Simulation summary

Formula, System, Theory, Remark, Core-level Ni 2p3/2 binding-energy shift (relative to the substrate's own line) [eV], Initial-state part of the Ni 2p3/2 shift (relative to the substrate's own line) [eV], Final-state (screening) part of the Ni 2p3/2 shift (relative to the substrate's own line) [eV]
"bare (010) surface of NiSi (space group Pnma, b < a and b < c)", "surface Ni atom (bonded to 4 Si, and to Br and Ti of the adsorbate; 0.3 Å above the adsorbate-free surface's top heavy atom; one of 2 alike) beside reacted TiBr4 (split into Br3Ti (on Ni and Si) and Br (on Si)), coverage 0.89 per nm²", r2SCAN ΔSCF on r2SCAN+rVV10 geometries, "its lab check passed, but had no case like this; the thin slab distorts; the surface is metastable, as it has a lower form; other products may be lower", -0.95, -0.94, -0.01